Computed values

When In3AlAs4 (R3m) (+2.4% uniaxial strain along [11-20], other dimensions held) is calculated with DFT-PBEsol, the strain-induced change in total energy is 4.712 meV atom⁻¹ and the uniaxial stress (tension positive) is 2.322 GPa.
We ran DFT-r2SCAN on HfSi2GeO8 (Cmm2) (under 1.5 GPa pressure) and found that its d_max from Si to its first coordination shell is 1.900 angstrom and its volume change is -0.573 %.
When Ba3MgO4 (Cmmm) is calculated with rigid-ion Morse (force field), the lowest optical-branch frequency at the BZ center (negative for an imaginary mode) is -169.7 cm⁻¹.
We ran MACE-MPA-0 (machine-learned potential) on AlZn2LiSe4 (I-42m) and found that its bulk modulus K is 48 GPa.